orthorhombic RuAl₆ [Cmcm, #63], r2SCAN structure, axes b < a < c by r2SCAN + Boltzmann transport with a constant mean free path (remark: this method missed its lab check; the bands' parts of the mean Hall coefficient nearly cancel, so unequal scattering could change even its sign; so anisotropic that a polycrystal's value can lie far from the mean) -> Hall carrier density at 295 K from the absolute value of the average Hall coefficient 2.19 ×10²² cm⁻³, Hall mobility per nanometre of carrier mean free path (T = 295 K) 1.15 cm2/V·s
Li4La3Ge4 [Immm], r2SCAN structure, axes a < b < c by r2SCAN+SOC + Boltzmann transport with a constant mean free path (remark: the same calculation in r2SCAN missed its lab check; so anisotropic that a polycrystal's value can lie far from the mean) -> Hall carrier density at 295 K from the absolute value of the average Hall coefficient 0.795 ×10²² cm⁻³, Hall mobility per nanometre of carrier mean free path (T = 295 K) 2.18 cm2/V·s